First-principles data

crystal	space group	method	result
Na₂CaCl₄	C2/m, no. 12	DFT (PBEsol)	static εr 6.0
K₂PdS₂	Immm, no. 71	HSE06 hybrid DFT	theoretical VBM–CBM gap 2.24 eV